{"formula": "Ca4N2ClI", "sg": "R-3m", "case": "(11-20) surface, 9.2 Å film", "xc": "HSE06", "mean NN distance [angstrom]": 2.495, "film thickness measured between the outermost atomic centers [angstrom]": 8.994, "minimum atomic pair distance r_min [angstrom]": 2.213}
{"formula": "Sn₂ZnHf₆", "case": "(101̄0)-cut slab, about 13 Å thick (on the ordered crystal's own axes), with In for the outermost Sn", "xc": "PBEsol", "mean NN distance [angstrom]": 2.807, "thickness d from the bottommost to the topmost atom [angstrom]": 11.44, "shortest interatomic distance between a substituted site and the remainder of the film [angstrom]": 2.972}
{"formula": "thorium disulfide", "sg": "#225", "case": "(111) facet, 11.4 Å film", "xc": "HSE06", "mean NN distance [angstrom]": 2.856, "film thickness measured between the outermost atomic centers [angstrom]": 9.706, "minimum atomic pair distance r_min [angstrom]": 2.825}
{"formula": "InCuSTe", "sg": "#9", "case": "(010) facet, 12.4 Å film", "xc": "HSE06", "mean NN distance [angstrom]": 2.420, "film thickness measured between the outermost atomic centers [angstrom]": 10.91, "minimum atomic pair distance r_min [angstrom]": 2.239}
{"formula": "Ta4Mo", "sg": "I4/mmm", "case": "(101) surface, 9.5 Å film", "xc": "r²SCAN", "mean NN distance [angstrom]": 2.721, "film thickness measured between the outermost atomic centers [angstrom]": 8.497, "minimum atomic pair distance r_min [angstrom]": 2.589}
{"formula": "OsLi₃O₄", "sg": "#12", "case": "(010) facet, 7.2 Å film", "xc": "r²SCAN", "remark": "not the ground state", "mean NN distance [angstrom]": 1.899, "film thickness measured between the outermost atomic centers [angstrom]": 8.162, "minimum atomic pair distance r_min [angstrom]": 1.727}
{"formula": "Zn₃Zr₂", "sg": "#127", "case": "(100) facet, 12.9 Å film", "xc": "r²SCAN", "mean NN distance [angstrom]": 2.613, "film thickness measured between the outermost atomic centers [angstrom]": 11.77, "minimum atomic pair distance r_min [angstrom]": 2.464}
{"formula": "triiron aluminide", "case": "(101̄0)-cut slab, about 9 Å thick ({10-10} on the underlying hexagonal axes), with Ru for the outermost Fe", "xc": "PBEsol", "mean NN distance [angstrom]": 2.479, "thickness d from the bottommost to the topmost atom [angstrom]": 7.508, "shortest interatomic distance between a substituted site and the remainder of the film [angstrom]": 2.460}
{"formula": "Cu₂CeLiP₂", "sg": "#164", "case": "(112̄0) facet, 4.0 Å film", "xc": "PBEsol", "mean NN distance [angstrom]": 2.414, "film thickness measured between the outermost atomic centers [angstrom]": 3.053, "minimum atomic pair distance r_min [angstrom]": 2.282}
{"formula": "MoCrAs₂", "sg": "#26", "case": "(010) facet, 12.5 Å film", "xc": "r²SCAN", "mean NN distance [angstrom]": 2.436, "film thickness measured between the outermost atomic centers [angstrom]": 11.21, "minimum atomic pair distance r_min [angstrom]": 2.393}
{"formula": "Y8Al", "sg": "I4/mmm", "case": "(110) surface, 14.8 Å film", "xc": "PBEsol", "mean NN distance [angstrom]": 3.289, "film thickness measured between the outermost atomic centers [angstrom]": 11.93, "minimum atomic pair distance r_min [angstrom]": 3.212}
{"formula": "CaMgAuAl", "sg": "C2/m", "case": "(100) surface, 10.3 Å film", "xc": "r²SCAN", "mean NN distance [angstrom]": 2.721, "film thickness measured between the outermost atomic centers [angstrom]": 8.892, "minimum atomic pair distance r_min [angstrom]": 2.538}
{"formula": "CdNa₂GeO₄", "sg": "#82", "case": "(100) facet, 10.3 Å film", "xc": "PBEsol", "mean NN distance [angstrom]": 1.939, "film thickness measured between the outermost atomic centers [angstrom]": 9.615, "minimum atomic pair distance r_min [angstrom]": 1.733}
{"formula": "PtNiZn3", "sg": "C2/c", "case": "(001) surface, 6.4 Å film", "xc": "r²SCAN", "mean NN distance [angstrom]": 2.548, "film thickness measured between the outermost atomic centers [angstrom]": 4.676, "minimum atomic pair distance r_min [angstrom]": 2.468}
{"formula": "Bi₂Pd₅Sr", "sg": "#71", "case": "(001) facet, 17.2 Å film", "xc": "r²SCAN", "mean NN distance [angstrom]": 2.758, "film thickness measured between the outermost atomic centers [angstrom]": 16.80, "minimum atomic pair distance r_min [angstrom]": 2.673}
{"formula": "AgHfSc", "case": "(001)-cut slab, about 12 Å thick ({001} on the underlying tetragonal axes), with Li for the outermost Sc", "xc": "PBEsol", "mean NN distance [angstrom]": 2.861, "thickness d from the bottommost to the topmost atom [angstrom]": 9.854, "shortest interatomic distance between a substituted site and the remainder of the film [angstrom]": 2.800}
{"formula": "MnFe2Ga", "sg": "Immm", "case": "(010) surface, 6.0 Å film", "xc": "PBEsol", "mean NN distance [angstrom]": 2.411, "film thickness measured between the outermost atomic centers [angstrom]": 4.327, "minimum atomic pair distance r_min [angstrom]": 2.345}
{"formula": "Ac₂S₂Te", "sg": "#164", "case": "(112̄0) facet, 4.8 Å film", "xc": "HSE06", "mean NN distance [angstrom]": 2.893, "film thickness measured between the outermost atomic centers [angstrom]": 2.747, "minimum atomic pair distance r_min [angstrom]": 2.787}
{"formula": "Ru4Co", "case": "(0001) film, about 11 Å thick ({111} on the underlying cubic axes), with Ir for the outermost Ru", "xc": "PBEsol", "mean NN distance [angstrom]": 2.587, "thickness d from the bottommost to the topmost atom [angstrom]": 8.397, "shortest interatomic distance between a substituted site and the remainder of the film [angstrom]": 2.633}
{"formula": "HfFeGe", "sg": "I4/mmm", "case": "(001) surface, 19.7 Å film", "xc": "r²SCAN", "mean NN distance [angstrom]": 2.605, "film thickness measured between the outermost atomic centers [angstrom]": 17.84, "minimum atomic pair distance r_min [angstrom]": 2.547}
{"formula": "Ni₃Mg", "sg": "#194", "case": "(0001) facet, 8.2 Å film", "xc": "PBEsol", "mean NN distance [angstrom]": 2.457, "film thickness measured between the outermost atomic centers [angstrom]": 6.649, "minimum atomic pair distance r_min [angstrom]": 2.423}
{"formula": "Ta₃S₄", "sg": "#176", "case": "(0001) facet, 6.6 Å film", "xc": "r²SCAN", "mean NN distance [angstrom]": 2.385, "film thickness measured between the outermost atomic centers [angstrom]": 5.468, "minimum atomic pair distance r_min [angstrom]": 2.279}
{"formula": "Al₂MnMo₃C₂", "sg": "#156", "case": "(112̄0) facet, 5.9 Å film", "xc": "PBEsol", "mean NN distance [angstrom]": 2.144, "film thickness measured between the outermost atomic centers [angstrom]": 4.762, "minimum atomic pair distance r_min [angstrom]": 1.878}
{"formula": "Ta5Pt", "sg": "C2/m", "case": "(110) surface, 6.3 Å film", "xc": "r²SCAN", "mean NN distance [angstrom]": 2.652, "film thickness measured between the outermost atomic centers [angstrom]": 4.876, "minimum atomic pair distance r_min [angstrom]": 2.603}
{"formula": "Cd₄MgSe₅", "sg": "#82", "case": "(100) facet, 9.6 Å film", "xc": "HSE06", "mean NN distance [angstrom]": 2.526, "film thickness measured between the outermost atomic centers [angstrom]": 9.185, "minimum atomic pair distance r_min [angstrom]": 2.442}
{"formula": "BaSrPBr", "sg": "R3m", "case": "(11-20) surface, 6.8 Å film", "xc": "HSE06", "mean NN distance [angstrom]": 3.001, "film thickness measured between the outermost atomic centers [angstrom]": 4.605, "minimum atomic pair distance r_min [angstrom]": 2.875}
{"formula": "VPd2Zn", "sg": "P4/mmm", "case": "(110) surface, 5.8 Å film", "xc": "r²SCAN", "mean NN distance [angstrom]": 2.578, "film thickness measured between the outermost atomic centers [angstrom]": 4.311, "minimum atomic pair distance r_min [angstrom]": 2.457}
{"formula": "GaIn₂La₃", "sg": "#164", "case": "(101̄0) facet, 9.4 Å film", "xc": "r²SCAN", "mean NN distance [angstrom]": 3.201, "film thickness measured between the outermost atomic centers [angstrom]": 7.516, "minimum atomic pair distance r_min [angstrom]": 3.119}
{"formula": "InMg₅", "sg": "#38", "case": "(100) facet, 4.8 Å film", "xc": "r²SCAN", "mean NN distance [angstrom]": 3.064, "film thickness measured between the outermost atomic centers [angstrom]": 3.405, "minimum atomic pair distance r_min [angstrom]": 3.015}
{"formula": "Al₂NiLu", "sg": "#63", "case": "(001) facet, 16.9 Å film", "xc": "r²SCAN", "mean NN distance [angstrom]": 2.495, "film thickness measured between the outermost atomic centers [angstrom]": 16.05, "minimum atomic pair distance r_min [angstrom]": 2.387}
{"formula": "YSr₂SbO₆", "sg": "#148", "case": "(112̄0) facet, 11.7 Å film", "xc": "HSE06", "mean NN distance [angstrom]": 2.082, "film thickness measured between the outermost atomic centers [angstrom]": 10.73, "minimum atomic pair distance r_min [angstrom]": 1.893}
{"formula": "PdF4", "sg": "Cmce", "case": "sheet, 1 layer", "xc": "r2SCAN+D3(BJ)", "mean NN distance [angstrom]": 1.913, "thickness d from the bottommost to the topmost atom [angstrom]": 3.025, "cell parameter a [angstrom]": 4.646, "lattice constant b [angstrom]": 5.383}